DFT results

DFT-r2SCAN predicts that ZrCoNi₄ (space group F-43m) has a plasma frequency of 3.43 eV, a rms Fermi velocity of 3.03 ×10⁵ m/s, a resistivity times mean free path of 13.6 ×10⁻¹⁶ Ω m² and a spin polarisation of current of -25 %.

r²SCAN+rVV10 predicts that Sr₅Si₂P₆ (space group Pbam) has a nearest neighbours (Si–P) of 2.24 Å and a nearest neighbours (Sr–P) of 2.96 Å.

DFT-r2SCAN predicts that ScZrRuCu (space group F-43m) has a volume of 17.0 Å³ per atom.

DFT-r2SCAN predicts that Ba₂SrF₆ (space group Immm) has a bulk over shear modulus of 2.34, a longitudinal sound speed of 4.64 km/s, a transverse sound speed of 2.42 km/s, a mean sound speed of 2.71 km/s, a Debye temperature of 304 K and a minimum lattice thermal conductivity of 0.75 W/(m K).

r²SCAN+rVV10 gives C13H7Cl2FO2 (space group P21) an energy above hull of 281 meV/atom, a cohesive energy of 5.27 eV/atom and a density of 1.70 g/cm³.

DFT-r2SCAN predicts that langasite-type Ba₃Ga₂Ge₄O₁₄ has an electrons per atom (filled shells, Ge 4s) of 0.6, a band centre from the valence band top (filled shells, Ge 4s) of -7.83 eV, an electrons per atom (filled shells, Ge 4p) of 1.0, a band centre from the valence band top (filled shells, Ge 4p) of -4.66 eV, an electrons per atom (filled shells, O 2p) of 5.1 and a band centre from the valence band top (filled shells, O 2p) of -2.58 eV.

r²SCAN+rVV10 gives AgHBr (space group Fmmm) a field gradient Vzz (Ag) of -1.97 ×10²¹ V/m², a field gradient's asymmetry (Ag) of 0.01, a field gradient Vzz (H) of 3.22 ×10²¹ V/m², a field gradient's asymmetry (H) of 0.00, a quadrupole coupling size (H) of 0.222 MHz and a highest NQR line (H) of 0.167 MHz.

r²SCAN+rVV10 predicts that C₈H₂N₁₀O₉ (space group Fdd2) has an energy above hull of 763 meV/atom, a cohesive energy of 4.77 eV/atom and a density of 1.92 g/cm³.

DFT-r2SCAN gives YSc₂Zn₉ (space group R-3m) a wavelength (dip in reflectance) of 480 nm and a reflectance (dip in reflectance) of 45 %.

r²SCAN+rVV10 gives C10H10Cl2HgN6O2 (space group P-1) a quadrupole coupling size (Cl) of 21.5 MHz and a highest NQR line (Cl) of 11.9 MHz.

DFT-HSE06 gives Na2LiAuSe2 (space group Ibam) a calculated least direct gap of 3.54 eV, a calculated band gap with spin-orbit coupling of 2.96 eV and a calculated least direct gap with spin-orbit coupling of 3.43 eV.

DFT-r2SCAN gives L21 Ru₂CrAl a volume of 13.1 Å³ per atom.

DFT-r2SCAN gives ordered Y₃In₀.₂₅Al₁.₇₅ (space group I4/mcm) a net magnetic moment of 0.00 μB per atom.

DFT-r2SCAN gives HfAu₄ (space group I4/m) a formation energy of -0.42 eV per atom.

r²SCAN+rVV10 predicts that CsLiPaSe₃ (space group Cmcm) has a mean electron effective mass of 7.90 electron masses.

r²SCAN shifted to the HSE06 gap predicts that SrB₄Se₇ (space group Pmn2₁) has a refractive index at long wavelengths of 2.60, an electronic permittivity of 6.75, a refractive index at 589 nm of 2.74, a birefringence at long wavelengths of 0.044, a birefringence at 589 nm of 0.057 and a Abbe number of 15.